Calculated properties

Calculations on YTiC2 in P6_3/mmc, #194 with r2SCAN (remark: metallic, and in good metals electrons carry most of the heat) yield a ratio of bulk modulus to shear modulus of 1.41, a longitudinal sound velocity of 8.17 km/s, a S-wave velocity VS of 4.93 km/s, an average elastic wave velocity vm of 5.45 km/s, a characteristic Debye temperature Θ of 692 K and a minimum lattice thermal conductivity κ_min of 1.8 W/(m·K).

Calculations on Ag6GeF12 in R-3, #148 with r2SCAN (remark: metallic, and in good metals electrons carry most of the heat) yield a ratio of bulk modulus to shear modulus of 7.51, a longitudinal sound velocity of 3.59 km/s, a S-wave velocity VS of 1.21 km/s, an average elastic wave velocity vm of 1.37 km/s, a characteristic Debye temperature Θ of 167 K and a minimum lattice thermal conductivity κ_min of 0.56 W/(m·K).

With r2SCAN, we obtain for LaMoO4F (lanthanum fluoride molybdate) in C2/m, #12 a ratio of bulk modulus to shear modulus of 3.84, a longitudinal sound velocity of 4.58 km/s, a S-wave velocity VS of 2.01 km/s, an average elastic wave velocity vm of 2.27 km/s, a characteristic Debye temperature Θ of 255 K and a minimum lattice thermal conductivity κ_min of 0.68 W/(m·K).

With r2SCAN, we obtain for Y2WO6 in P212121 a ratio of bulk modulus to shear modulus of 2.22, a longitudinal sound velocity of 6.04 km/s, a S-wave velocity VS of 3.20 km/s, an average elastic wave velocity vm of 3.58 km/s, a characteristic Debye temperature Θ of 453 K and a minimum lattice thermal conductivity κ_min of 1.3 W/(m·K).

Calculations on GdCoSi3 in I4mm, #107 with r2SCAN (remark: metallic, and in good metals electrons carry most of the heat) yield a ratio of bulk modulus to shear modulus of 1.64, a longitudinal sound velocity of 6.06 km/s, a S-wave velocity VS of 3.52 km/s, an average elastic wave velocity vm of 3.90 km/s, a characteristic Debye temperature Θ of 465 K and a minimum lattice thermal conductivity κ_min of 1.2 W/(m·K).

With r2SCAN, we obtain for CaAlTeO6 in P-31c, #163 (remark: metallic, and in good metals electrons carry most of the heat) a ratio of bulk modulus to shear modulus of 2.25, a longitudinal sound velocity of 6.39 km/s, a S-wave velocity VS of 3.38 km/s, an average elastic wave velocity vm of 3.78 km/s, a characteristic Debye temperature Θ of 487 K and a minimum lattice thermal conductivity κ_min of 1.4 W/(m·K).

With r2SCAN, we obtain for Ti2Pd2InAl in P-6m2 (remark: metallic, and in good metals electrons carry most of the heat) a ratio of bulk modulus to shear modulus of 2.94, a longitudinal sound velocity of 5.11 km/s, a S-wave velocity VS of 2.47 km/s, an average elastic wave velocity vm of 2.78 km/s, a characteristic Debye temperature Θ of 325 K and a minimum lattice thermal conductivity κ_min of 0.87 W/(m·K).

Calculations on infinite-layer SrFeO2 in P4/mmm, #123 with r2SCAN+U yield a ratio of bulk modulus to shear modulus of 1.71, a longitudinal sound velocity of 6.27 km/s, a S-wave velocity VS of 3.59 km/s, an average elastic wave velocity vm of 3.99 km/s, a characteristic Debye temperature Θ of 495 K and a minimum lattice thermal conductivity κ_min of 1.3 W/(m·K).

With r2SCAN, we obtain for Nb2V4Mo3 in C2/m, #12 (remark: metallic, and in good metals electrons carry most of the heat) a ratio of bulk modulus to shear modulus of 4.03, a longitudinal sound velocity of 5.62 km/s, a S-wave velocity VS of 2.42 km/s, an average elastic wave velocity vm of 2.74 km/s, a characteristic Debye temperature Θ of 330 K and a minimum lattice thermal conductivity κ_min of 0.95 W/(m·K).

With r2SCAN, we obtain for Y3Ir7Zn2 in R-3m (remark: metallic, and in good metals electrons carry most of the heat) a ratio of bulk modulus to shear modulus of 2.59, a longitudinal sound velocity of 4.68 km/s, a S-wave velocity VS of 2.36 km/s, an average elastic wave velocity vm of 2.65 km/s, a characteristic Debye temperature Θ of 305 K and a minimum lattice thermal conductivity κ_min of 0.78 W/(m·K).

With r2SCAN+rVV10, we obtain for Ba4Fe3Se10 in P21/c a ratio of bulk modulus to shear modulus of 1.82, a longitudinal sound velocity of 3.58 km/s, a S-wave velocity VS of 2.02 km/s, an average elastic wave velocity vm of 2.24 km/s, a characteristic Debye temperature Θ of 223 K and a minimum lattice thermal conductivity κ_min of 0.47 W/(m·K).

Calculations on La6P5F in C2/m, #12 with r2SCAN+rVV10 (remark: metallic, and in good metals electrons carry most of the heat) yield a ratio of bulk modulus to shear modulus of 1.69, a longitudinal sound velocity of 4.93 km/s, a S-wave velocity VS of 2.83 km/s, an average elastic wave velocity vm of 3.15 km/s, a characteristic Debye temperature Θ of 315 K and a minimum lattice thermal conductivity κ_min of 0.67 W/(m·K).